Computed values

## RhSbSe [No. 198]
r2SCAN+rVV10 results
modulus of elasticity in shear: 77 GPa
E: 193 GPa

## CrKSe2 [No. 166]
r2SCAN+rVV10 results
modulus of elasticity in shear: 33 GPa
E: 82 GPa